First-principles data

According to mBEEF, a neutral H interstitial in BaPdN (P42/mmc) (24-atom cell) has an electronic DOS in a window of about ±0.4 eV centered on the Fermi energy of 0.439 states/eV per atom.

According to r²SCAN+SOC, GaRu4Ti5 (P4/mmm) has an electronic DOS in a window of about ±0.4 eV centered on the Fermi energy of 0.538 states/eV per atom.